## K₂HgSiTe₄ in I4̄2m, No. 121, Hg-site Au, 1 of 4 replaced
r2SCAN+SOC results
energy of substitution: 1.06 eV

## ZrTi₂Al₅ in C2/m, No. 12, neutral missing Zr atom, periodic cell with 32 atoms
mBEEF results
electronic density of states near the Fermi level (within about 0.4 eV): 0.511 states/eV per atom

## NiRh3Al8 in Pm-3m
MACE-MPA-0 (machine-learned potential) results
atomic volume: 16.5 Å^3/atom

## ordered Sc₀.₅In₀.₅N(112̄0) in P3m1, No. 156, 8.9 Å thick film
HSE06 results
E_vac − E_CBM: 3.04 eV

## VCoPtPd in I-4m2
SevenNet-l3i5 (machine-learned potential) results
atomic volume: 13.5 Å^3/atom

## SrCuGa₂Al in I4̄m2, No. 119, Ga-site Cd, 1 of 10 replaced
PET-MAD-S 1.6 (machine-learned potential) results
energy of substitution: 0.65 eV

## ZnN₂H₄Te in P2₁, No. 4
PBEsol results
calculated widest gap in the density of states around E_F: 2.234 eV
calculated energy separation between the highest filled and lowest empty states: 2.234 eV

## YSiTe₃, neutral Si-on-Te antisite defect in a sheet, periodic cell with 40 atoms
r²SCAN results
calculated widest gap in the density of states around E_F: 1.017 eV
calculated energy separation between the highest filled and lowest empty states: 1.017 eV

## Sr₂AgPdNi₂Au₆ in C2, No. 5
WC results
remark: doubtful: it includes the strain energy of another functional's geometry
mixing energy relative to Sr₂AgPdAu₈ and Sr₂AgPdNi₈ in the P6̄m2 structure: -5.042 meV atom⁻¹

## Cd₂Hg₄Se₃Te₃ in Cm, No. 8, neutral missing Te atom (next to 1 Cd and 3 Hg), pure-element reservoirs, 36-atom supercell
rMS-RPBEl results
remark: doubtful: it includes the strain energy of another functional's geometry
formation enthalpy: 1.21 eV

## FeGa₃ in P4₂/mnm, No. 136, Ga-site N (3-fold site), 1 of 24 replaced
HSE06 results
calculated widest gap in the density of states around E_F: 0.578 eV
calculated energy separation between the highest filled and lowest empty states: 0.578 eV

## TaS₂, S-site Bi in a sheet, 1 of 24 replaced
HISS results
remark: doubtful: the cells may differ in a second way, such as a distortion that only some of them made, so their differences needn't come from the stated change
work function Φ: 5.35 eV

## Hf₂CN(101) in I4₁/amd, No. 141, 8.1 Å thick film
PBEsol results
E_surf: 2.48 J/m^2

## Nb₃W₂Mo in P4mm, No. 99, neutral missing W atom (14-fold site), pure-element reservoirs, 24-atom supercell
vdW-DF3-opt1 results
formation enthalpy: 3.78 eV

## Pd₅Au₇, slab model of the (100) surface, ~13 Å thick ({10-12} of the parent hexagonal lattice)
PBEsol results
work function Φ: 5.31 eV

## Hf₃Ta₂NbC₆ in P3̄m1, No. 164, neutral Ta-on-Hf antisite defect (site 2 of 2), pure-element reservoirs, 36-atom supercell
r2SCAN+D3(BJ)+SOC results
remark: doubtful: it includes the strain energy of another functional's geometry
formation enthalpy: 0.97 eV

## K₂H₄CdCr₂O₁₀ in P1̄, No. 2, K-site Cs, 16.7% Cs doping
PBEsol results
calculated widest gap in the density of states around E_F: 2.696 eV
calculated energy separation between the highest filled and lowest empty states: 2.696 eV

## eta2-AlCu in C2/m, No. 12, Al-site Hg (next to 3 Al and 8 Cu), 5% Hg doping
BLYP results
electronic density of states near the Fermi level (within about 0.4 eV): 0.223 states/eV per atom

## CsH₂I(010) in Pmmn, No. 59, 11.1 Å thick film
LDA results
remark: doubtful: it includes the strain energy of another functional's geometry
E_surf: 0.19 J/m^2

## Ge3Si2C in I-4m2
MACE-MPA-0 (machine-learned potential) results
c44: 61.13 GPa
ν_H: 0.324
hardness (Vickers, empirical estimate): 5.960 GPa
polycrystalline longitudinal elastic wave velocity v_l: 5.845 km s⁻¹
shear sound speed (polycrystalline): 2.982 km s⁻¹
Debye temperature from elastic wave velocities: 380.7 K

## ZrTa₃Nb₄ in P4/mmm, No. 123, Zr-site Na, 1 of 4 replaced
r2SCAN+SOC results
electronic density of states near the Fermi level (within about 0.4 eV): 1.332 states/eV per atom

## Pt₄Cu₅ in I4/mmm, No. 139
r²SCAN results
mass density: 15.09 g/cc
⟨d_NN⟩: 2.624 Å
unit-cell parameter a: 8.076 Å
unit-cell parameter c: 3.706 Å
mean separation ⟨d⟩ between platinum and its 12 closest neighbors: 2.678 Å

## Ru₂Rh₂NiAl₅, slab model of the (110) surface, thickness ≈ 8 Å
HSE06 results
work function Φ: 4.80 eV

## IrCo6Ni in P-6m2, neutral H interstitial, 24-atom cell
r²SCAN results
electronic density of states near the Fermi level (within about 0.4 eV): 0.742 states/eV per atom
spin polarisation of the electronic states near the Fermi level: -54.87 %
total magnetization of the cell: 36.57 Bohr magnetons
max. atomic spin moment m_s: 1.938 Bohr magnetons

## Co₄CuAl₅(110) in P4/mmm, No. 123, 8.0 Å thick film
HSE06 results
electronic density of states near the Fermi level (within about 0.2 eV): 0.277 states/eV per atom

## HfPtGa in P6̄2c, No. 190, Ga-site In, 1 of 12 replaced
SevenNet-l3i5 (machine-learned potential) results
energy of substitution: 0.64 eV

## In₇P₂As₂Sb₃ in I4̄m2, No. 119, neutral missing Sb atom (site 2 of 2), pure-element reservoirs, 28-atom supercell
r²SCAN results
formation enthalpy: 2.47 eV

## IrPTe(001) in Pbca, No. 61, 12.2 Å thick film
HSE06 results
⟨d_NN⟩: 2.390 Å
film thickness t from the outermost nuclear positions: 10.63 Å
shortest interatomic distance d_min: 2.278 Å

## ordered Sn₀.₄Ge₀.₆Te(010) in Cm, No. 8, 6.4 Å thick film
HISS results
E_vac − E_CBM: 4.23 eV

## MgB₇ in Imma, No. 74, B-site Ga (site 5 of 5), 1 of 56 replaced
r2SCAN+D3(BJ) results
energy of substitution: 3.01 eV

## Ti3W in Cmcm, (001) surface, 4.4 Å film
PBEsol results
E_surf: 2.13 J/m^2

## Sn3Si5C6Ge2 in P1
r²SCAN results
electronic density of states near the Fermi level (within about 0.4 eV): 0.123 states/eV per atom